Crystal & Case & Functional & Remark & Solution energy (taking up monoclinic ZrO2 and giving off rutile TiO2) [eV per Zr] \\
\hline
a free-standing (101) film of 6 cation layers cut from anatase (I41/amd) TiO2 & 2×1 cell, bare, doped with 1 Zr for Ti per 39 Å² cell, dopants in the second cation layer & one-shot HSE06 on r2SCAN+rVV10 orbitals and geometries & not checked against measurements & 0.491 \\